Q: What does DFT (r2SCAN) give for BaMgSn2Se6 (space group C2/m, monoclinic)?
A: The formation energy is -1.02 eV/atom.